| Compound | Space group | Case | Theory | Remark | Result |
|---|---|---|---|---|---|
| MoTiZrHfSi₈ | P2, No. 3 | - | SevenNet-0 (machine-learned potential) | - | atomic volume 15.1 Å^3/atom |
| Sc3InN4 | I4/mmm | neutral In vacancy, 32-atom cell | LDA | doubtful | M_tot per cell 0.000 μ_B; maximum local spin moment 0.000 μ_B |